DFT results

vdW-DF-cx predicts that a (001) film of ZrWSi (zirconium tungsten silicide) (thickness ≈ 8 Å, indices referred to the ordered cell, Hf substituted for the outermost Zr) has a vacuum work function of 4.12 eV.